[DD-r2SCAN] ZB GaAs, Mo_i center, in its lowest form at each charge: minimum eigenvalue of the elastic dipole tensor P(q = +1), electron chemical potential at the VBM (positive for a defect that expands the host) = 3.9 eV, middle eigenvalue of the elastic dipole tensor, charge state +1, EF at the valence band maximum (positive for lattice expansion) = 3.9 eV, elastic dipole tensor, max. principal value (q = +1, EF at VBM, > 0 for expansion) = 6.0 eV
[HSE06] o-HfO2 [Pca2_1, orthorhombic], N_O-C_O complex, in its lowest form at each charge (remark: the supercell may bias an open shell's anisotropy; not checked against measurements): lowest principal value of the force dipole tensor at defect charge q = 0 (positive when it dilates the crystal) = -12.0 eV, middle principal value of the elastic dipole tensor Pij at q = 0 (positive = expands the crystal) = 7.5 eV, P1 in the 0 charge state (elastic dipole principal values ordered P1 ≥ P2 ≥ P3, positive for dilatation of the crystal) = 18.3 eV
[r2SCAN] rock-salt MgO, V_O-S_O complex, in the lowest form on its migration path (remark: a rival form or path lies close; not checked against measurements): lowest principal value of the force dipole tensor at defect charge q = 0 (positive when it dilates the crystal) = 18.8 eV, middle principal value of the elastic dipole tensor Pij at q = 0 (positive = expands the crystal) = 20.0 eV, P1 in the 0 charge state (elastic dipole principal values ordered P1 ≥ P2 ≥ P3, positive for dilatation of the crystal) = 20.6 eV
[DD-r2SCAN] hafnon (HfSiO4), Ti_Hf-F_O complex, in its lowest form at each charge (remark: the supercell may bias an open shell's anisotropy; not checked against measurements): minimum eigenvalue of the elastic dipole tensor P(q = -1), electron chemical potential at the VBM (positive for a defect that expands the host) = 5.8 eV, middle eigenvalue of the elastic dipole tensor, charge state -1, EF at the valence band maximum (positive for lattice expansion) = 7.9 eV, elastic dipole tensor, max. principal value (q = -1, EF at VBM, > 0 for expansion) = 12.9 eV
[r2SCAN] w-AlN, Hf_Al-B_Al complex, in its lowest form at each charge (remark: not checked against measurements): lowest principal value of the force dipole tensor at defect charge q = 0 (positive when it dilates the crystal) = -6.9 eV, middle principal value of the elastic dipole tensor Pij at q = 0 (positive = expands the crystal) = -0.8 eV, P1 in the 0 charge state (elastic dipole principal values ordered P1 ≥ P2 ≥ P3, positive for dilatation of the crystal) = 3.2 eV
[DD-r2SCAN] cubic Y2O3 [Ia-3, cubic], F_O-Ca_Y complex, in its lowest form at each charge (remark: the supercell may bias an open shell's anisotropy; not checked against measurements): minimum eigenvalue of the elastic dipole tensor P(q = +1), electron chemical potential at the VBM (positive for a defect that expands the host) = 2.7 eV, middle eigenvalue of the elastic dipole tensor, charge state +1, EF at the valence band maximum (positive for lattice expansion) = 4.0 eV, elastic dipole tensor, max. principal value (q = +1, EF at VBM, > 0 for expansion) = 4.9 eV
[HSE06] 4H-SiC [P6_3mc, hexagonal], N_i-N_C complex, in its lowest form at each charge (remark: the pair may not be bound; not checked against measurements): minimum eigenvalue of the elastic dipole tensor P(q = +2), electron chemical potential at the VBM (positive for a defect that expands the host) = 2.5 eV, middle eigenvalue of the elastic dipole tensor, charge state +2, EF at the valence band maximum (positive for lattice expansion) = 7.0 eV, elastic dipole tensor, max. principal value (q = +2, EF at VBM, > 0 for expansion) = 23.2 eV
[DD-r2SCAN] beta-Si3N4, C_N-Al_Si complex, in its lowest form at each charge (remark: not checked against measurements): lowest principal value of the force dipole tensor at defect charge q = 0 (positive when it dilates the crystal) = -4.6 eV, middle principal value of the elastic dipole tensor Pij at q = 0 (positive = expands the crystal) = 13.3 eV, P1 in the 0 charge state (elastic dipole principal values ordered P1 ≥ P2 ≥ P3, positive for dilatation of the crystal) = 16.7 eV